| Crystal | Space group | Case | Method | Result |
|---|---|---|---|---|
| TaIrZn | No. 44 | at the lattice parameters of TaIrAu | hybrid DFT (HSE06) | lowest optical phonon at the zone centre (negative if imaginary) 82.94 cm⁻¹ |
| Ca2TeCl2 | No. 164 | - | DFT-LDA | elastic constant C13 42.87 GPa; elastic constant C33 64.43 GPa; elastic constant C44 36.07 GPa; Poisson's ratio (Hill average) 0.315; longitudinal speed of sound in a polycrystal 4.668 km/s; transverse speed of sound in a polycrystal 2.426 km/s |